Computed values

- BaMgCu2 (P63/mmc), (11-20) surface, 9.0 Å film: DFT (PBEsol) specific surface energy 0.74 J m⁻²
- alpha-Ga2O3(0001) surface, 6.7 Å slab: r2SCAN meta-GGA specific surface energy 1.19 J m⁻²
- MgHgZnS3(010) surface (Imm2, #44), 8.0 Å slab: HSE06 hybrid DFT specific surface energy 0.40 J m⁻²
- Sc4Au3Ge(10-10) surface (R-3m, #166), 6.8 Å slab: DFT-LDA (remark: doubtful: it includes the strain energy of another functional's geometry) specific surface energy 1.62 J m⁻²
- Ti6CoCu (I4/mmm), (100) surface, 6.3 Å film: HSE06 hybrid DFT (remark: doubtful: it includes the strain energy of another functional's geometry) specific surface energy 1.93 J m⁻²
- Y7Pt2Se2 (Imm2), (010) surface, 7.5 Å film: optB88-vdW (remark: doubtful: it includes the strain energy of another functional's geometry) specific surface energy 1.56 J m⁻²
- Ta5W(010) surface (Cmmm, #65), 6.9 Å slab: HSE06 hybrid DFT (remark: doubtful: it includes the strain energy of another functional's geometry) specific surface energy 2.74 J m⁻²
- Ga2SSeTe(010) surface (Cc, #9), 13.7 Å slab: r2SCAN meta-GGA specific surface energy 0.58 J m⁻²
- L12 Fe3Ni(111) surface (Pm-3m, #221), 6.0 Å slab: r2SCAN meta-GGA (remark: doubtful: it includes the strain energy of another functional's geometry) specific surface energy 2.15 J m⁻²
- PtAg2Cu3(110) surface (Pmmm, #47), 6.6 Å slab: SevenNet-0 (machine-learned potential) specific surface energy 1.08 J m⁻²
- Ca2NbN3(110) surface (C2/c, #15), 10.8 Å slab: r2SCAN meta-GGA specific surface energy 1.33 J m⁻²
- Sc2AlSi2(100) surface (P4/mbm, #127), 13.1 Å slab: r2SCAN meta-GGA specific surface energy 1.53 J m⁻²
- PrFe2Si2(101) surface (I4/mmm, #139), 3.6 Å slab: DFT (PBEsol) specific surface energy 1.91 J m⁻²
- Ta2WMn(001) surface (Pmma, #51), 8.8 Å slab: BEEF-vdW (remark: doubtful: it includes the strain energy of another functional's geometry) specific surface energy 3.11 J m⁻²
- BaMnWO6(11-20) surface (P312, #149), 5.1 Å slab: r2SCAN meta-GGA specific surface energy 0.71 J m⁻²
- VMo4 (R-3m), (0001) surface, 13.4 Å film: DFT (PBEsol) specific surface energy 3.50 J m⁻²